compound  case  method  remark  result
an interstitial O2 molecule in amorphous Ga-Zn oxide (Ga:Zn = 1:1)  at a site beside a void where it rests at charge 0 as a triplet O2 molecule, with O bonded to no metal, and O bonded to Zn at 2.39 Å  r²SCAN  a learned potential made the glass; not checked against measurements, and a related check on crystals missed; one site in one model  effective correlation energy U 0.66 eV
interstitially incorporated O2 molecule in underdense amorphous InGaZnO4 (density 5.24 g cm⁻³)  mean over near-void sites  DD-PBE0  a learned potential made the glass; not checked against measurements, and a related check on crystals missed  effective correlation energy U -0.06 eV
As vacancy near the interface of Al2O3 on cation-terminated In0.5Ga0.5As(001)  1.9 Å in from the Al2O3-covered, cation-terminated bottom (001) surface of In0.5Ga0.5As, interface 2, site coordinated to 2 Ga and 2 In  r²SCAN  one site in one model; includes a wider rearrangement of the stack; the defect moves or rebonds away from this site; the same calculation in HSE06 missed its lab check  effective correlation energy U (charge +2) -0.58 eV; effective correlation energy U (charge +1) 0.96 eV
interstitial H near the interface of Si3N4 on the polar faces of GaN  2.5 Å into the amorphous Si3N4 from interface 2, the N face, (000-1), of GaN against Si3N4, bonded to 1 N at charge +1, bonded to 1 Si at charge -1  TASK  one site in one model; the H stays a proton, with its electrons on the stack's own atoms; its depth differs with its charge; the same calculation in HSE06 missed its lab check  effective correlation energy U (charge 0) -1.86 eV
O at an interstitial site in amorphous In-Zn oxide (In:Zn = 1:2 at. ratio)  at a site where it rests at charge 0 as a peroxide ion, with O bonded to Zn at 1.95 Å, Zn at 2.30 Å, In at 2.31 Å, and O bonded to Zn at 1.93 Å, Zn at 2.11 Å, Zn at 2.41 Å  HISS  a learned potential made the glass; not checked against measurements, and a related check on crystals missed; a single hole may be bound too weakly; one site in one model  effective correlation energy U -0.70 eV
interstitial H near the Si3N4/Al0.25Ga0.75N interfaces on both polar faces  3.6 Å into the Al0.25Ga0.75N from interface 1, the metal face, (0001), of Al0.25Ga0.75N against Si3N4, bonded to 1 N at charge +1, bonded to 1 Al + 2 Ga at charge -1  r²SCAN  one site in one model; the H stays a proton, with its electrons on the stack's own atoms; its depth differs with its charge; the same calculation in HSE06 missed its lab check  effective correlation energy U (charge 0) -0.84 eV
H interstitial near the Si4O5N2–Si(001) interface  depth 0.5 Å in Si (interface 2), bonded to 1 N in charge state +1 and to 1 Si in charge state -1  HSE  one site in one model; its depth differs with its charge; this method missed its lab check  effective correlation energy U (charge 0) -0.80 eV
self-trapped-hole peroxide state (q = +2) in a-In-Ga-Zn-O with In:Ga:Zn = 1:3:2  on atoms within a few Å of an O site at the top of the valence band, originally bonded to Zn at 1.93 Å, Zn at 2.07 Å, In at 2.09 Å, Zn at 2.14 Å  HSE  a learned potential made the glass; not checked against measurements, and a related check on crystals missed; a single hole may be bound too weakly; one site in one model  effective correlation energy U -0.71 eV
N on O's site in amorphous In-Ga oxide (In:Ga = 3:1)  at an O site originally bonded to Ga at 1.85 Å, In at 2.17 Å, In at 2.31 Å, In at 2.32 Å  r²SCAN  a learned potential made the glass; not checked against measurements, and a related check on crystals missed; a single hole may be bound too weakly; one site in one model; includes a lasting rearrangement of the glass  effective correlation energy U -0.06 eV
C on Si's site near the interface of nitrided SiO2 on 4H-SiC(11-20)  0.9 Å into the 4H-SiC from interface 2, at a site bonded to 1 C + 2 N + 1 O  TASK  one site in one model; the same calculation in HSE06 missed its lab check  effective correlation energy U (charge 0) 3.28 eV; effective correlation energy U (charge -1) 0.48 eV
interstitial O in a non-crystalline In-Ga-Zn mixed oxide (In:Ga:Zn = 1:1:2 by moles of metal)  at a site where it rests at charge 0 as a peroxide ion, with O bonded to Ga at 2.14 Å, Zn at 2.16 Å, In at 2.22 Å, and O bonded to Ga at 1.91 Å, Zn at 2.10 Å, Zn at 2.11 Å  HSE  a learned potential made the glass; not checked against measurements, and a related check on crystals missed; a single hole may be bound too weakly; one site in one model  effective correlation energy U -0.78 eV
V_O near the orthorhombic Hf0.5Zr0.5O2(100)/amorphous SiO2 interface  in orthorhombic Hf0.5Zr0.5O2, 3.0 Å from interface 1, at a mixed 2Hf/2Zr coordinated site  HISS  one site in one model; a nearby site is lower; a lower state of another sort isn't counted; the same calculation in HSE06 missed its lab check  effective correlation energy U (charge +1) 0.09 eV
an O vacancy near the interface of amorphous HfO2 on amorphous InGa3Zn2O8  1.4 Å into the amorphous InGa3Zn2O8 from interface 1, at a site bonded to 2 Ga + 1 Hf  TASK  one site in one model; includes a wider rearrangement of the stack; not converged with the cell's size; a lower structure may be missing; the same calculation in HSE06 missed its lab check  effective correlation energy U (charge +1) -1.86 eV
V_O near the HfO2/Si(001) interface  defect 6.5 Å deep in amorphous HfO2 from its interface (no. 1) with the top surface of (001)-oriented Si, at a site bound to 3 Hf  HSE  one site in one model; a lower structure may be missing; this method missed its lab check  effective correlation energy U (charge +1) 0.50 eV
substitutional N on the O site in amorphous In-Zn-O (In:Zn = 2:1)  O site, d(In–O) = 2.04, 2.05, 2.11 Å in the defect-free cell  HISS  a learned potential made the glass; not checked against measurements, and a related check on crystals missed; a single hole may be bound too weakly; one site in one model; includes a lasting rearrangement of the glass  effective correlation energy U 0.78 eV
substitutional N on the O site in amorphous In-Zn-O (In:Zn = 1:1)  first shell of the O site before the defect is introduced: Zn at 1.93 Å, In at 2.11, 2.13 and 2.62 Å  HSE06 (relaxed in HSE06)  a learned potential made the glass; not checked against measurements, and a related check on crystals missed; one site in one model  effective correlation energy U 0.00 eV